| Formula | Space group | Method | Remark | Result |
|---|---|---|---|---|
| Ba<sub>4</sub>MnP<sub>4</sub> | P4<sub>2</sub>/nmc | r2SCAN+rVV10 | metallic, and in good metals electrons carry most of the heat | bulk over shear modulus 2.48; longitudinal sound speed 3.88 km/s; transverse sound speed 1.98 km/s; mean sound speed 2.22 km/s; Debye temperature 211 K; minimum lattice thermal conductivity 0.44 W/(m K) |
| Y<sub>3</sub>Zn<sub>2</sub>Ga | P4/mmm | r2SCAN meta-GGA | - | states at the Fermi level per eV per atom of its element (Y 4d) 1.19; states at the Fermi level per eV per atom of its element (Zn 3d) 0.022; states at the Fermi level per eV per atom of its element (Ga 4s) 0.040; states at the Fermi level per eV per atom of its element (Ga 4p) 0.33 |
| Tl<sub>3</sub>NpBr<sub>7</sub> | Cm | r2SCAN+rVV10 | - | site moments (Np) 2.98 μB |
| Nb<sub>2</sub>MoRu | P4/mmm | r2SCAN meta-GGA | - | shear modulus 100 GPa; Young's modulus 264 GPa; Poisson ratio 0.32; density 9.79 g/cm³; hydrostatic bulk modulus 239 GPa; universal anisotropy index 0.47 |
| C<sub>13</sub>H<sub>16</sub>N<sub>4</sub>O<sub>3</sub> | P-1 | HSE06 hybrid DFT | - | computed band gap 4.8 eV |
| Y3RuZn2 | P4/mmm | r2SCAN meta-GGA | metallic, and in good metals electrons carry most of the heat | electronic thermal conductivity by Wiedemann Franz at 300 K 22 W/(m K); bulk over shear modulus 2.00; longitudinal sound speed 4.50 km/s; transverse sound speed 2.46 km/s; mean sound speed 2.75 km/s; Debye temperature 293 K; minimum lattice thermal conductivity 0.68 W/(m K) |
| Cs<sub>3</sub>LiPu<sub>2</sub>Se<sub>6</sub> | C2/m | r2SCAN+rVV10 | - | volume 32 Å³ per atom |
| Rb2NiI5 | I4mm | HSE06 hybrid DFT | - | sizes of the largest moments within atomic spheres (Ni) 1.32 μB |
| Yb<sub>2</sub>(C<sub>2</sub>O<sub>4</sub>)(HPO<sub>3</sub>)<sub>2</sub>·4H<sub>2</sub>O | P-1 | HSE06 hybrid DFT | - | computed least direct gap 4.69 eV |
| La<sub>2</sub>AuZn<sub>4</sub>Si<sub>3</sub> | P-4m2 | r2SCAN meta-GGA | - | permittivity at 633 nm (ε1) 5.0; permittivity at 633 nm (ε2) 25 |
| Zr4AlSnC2 | P-6m2 | r2SCAN meta-GGA | - | unscreened plasma energy of free electrons 3.94 eV; least unscreened plasma energy over polarisations 2.90 eV; lowest plasmon 16.36 eV; sunlight absorbed by an opaque piece 48 %; daylight through a 10 nm film 30 %; width of hyperbolic range 0.00 eV |
| Rb<sub>3</sub>LiU<sub>3</sub>S<sub>8</sub> | R-3m | r2SCAN+rVV10 shifted to the HSE06 gap | - | refractive index at 589 nm (across c) 2.88; refractive index at 589 nm (along c) 2.05 |